DFT results

EuPd2Si2 in I4/mmm by PW91 (remark: doubtful) => density of states within about 0.2 eV of the Fermi level 1.000 states/eV per atom, spin polarisation near the Fermi level 38.35 %
TaAl in P4/mmm by GGA-PBE (remark: doubtful) => density of states within about 0.2 eV of the Fermi level 0.355 states/eV per atom
HfWN2 in P-6m2, (0001)-plane biaxial strain: -2.4% by GGA-PBE => density of states within about 0.2 eV of the Fermi level 0.194 states/eV per atom, mean Fermi velocity 3.143 10⁵ m/s, energy relative to the unstrained cell 24.56 meV/atom, mean in-plane stress, positive in tension -16.03 GPa
PdNiSi2 in Pmn21, (010)-plane biaxial strain: -3.6% by GGA-PBEsol => density of states within about 0.2 eV of the Fermi level 0.283 states/eV per atom, mean in-plane stress, positive in tension -8.644 GPa
Cs2LiAsBr6 in P4/mmm by GGA-PBE (remark: doubtful) => density of states within about 0.2 eV of the Fermi level 0.161 states/eV per atom
LiMg2Hg in Fm-3m, on the lattice of LiMg2Tl by r²SCAN => density of states within about 0.2 eV of the Fermi level 0.250 states/eV per atom, mean Fermi velocity 11.58 10⁵ m/s
ZrTiSi2 in P21/m, (100)-plane biaxial strain: +2% by GGA-PBE => density of states within about 0.2 eV of the Fermi level 0.306 states/eV per atom, energy relative to the unstrained cell 11.79 meV/atom, mean in-plane stress, positive in tension 5.475 GPa
AgAuSn8 in C222, cell parameters taken from NiAuSn8 by GGA-PBEsol => density of states within about 0.2 eV of the Fermi level 0.434 states/eV per atom
EuZn2Sb2 in P-3m1, 6 GPa by RPBE (remark: doubtful) => density of states within about 0.2 eV of the Fermi level 0.080 states/eV per atom, spin polarisation near the Fermi level 48.57 %
NbSbBr in P-6m2 by LDA => density of states within about 0.2 eV of the Fermi level 0.690 states/eV per atom
HfZrNbN3 in Imm2, (100)-plane biaxial strain: +2.25% by revPBE => density of states within about 0.2 eV of the Fermi level 0.373 states/eV per atom, energy relative to the unstrained cell 18.11 meV/atom, mean in-plane stress, positive in tension 10.34 GPa
SnCdSe2 in P4/mmm, ε_[001] = +1.2%, uniaxial by r²SCAN => density of states within about 0.2 eV of the Fermi level 0.174 states/eV per atom, energy relative to the unstrained cell 1.114 meV/atom, uniaxial stress, positive in tension 1.285 GPa
GaBNSb in P3m1 by PBE+D4 => density of states within about 0.2 eV of the Fermi level 0.134 states/eV per atom
MoReTe4, ultrathin sheet by LDA => density of states within about 0.2 eV of the Fermi level 0.366 states/eV per atom
PdHf2 in Fm-3m, on the lattice of PdAl2 by GGA-PBE => density of states within about 0.2 eV of the Fermi level 1.175 states/eV per atom, mean Fermi velocity 4.084 10⁵ m/s
RuCoNi in Cm, (100)-plane biaxial strain: -1.2% by GGA-PBEsol => density of states within about 0.2 eV of the Fermi level 1.275 states/eV per atom, spin polarisation near the Fermi level -13.46 %, largest spin moment on one atom 1.366 μB, energy relative to the unstrained cell 4.040 meV/atom, mean in-plane stress, positive in tension -4.699 GPa